Computed values

crystal & space group & case & theory & result \\
\hline
ReMn2B & Cmcm & (023) surface & r²SCAN & surface energy per unit area 2.55 J/m^2 \\
rhombohedral Sc$_3$O$_2$S$_2$ & R$\bar{3}$m, #166 & spin-orbit: if heavy & r²SCAN with the coupling to phonons & r2SCAN electronic specific heat coefficient γ, including any spin-orbit correction 17.48 mJ/(mol K²) \\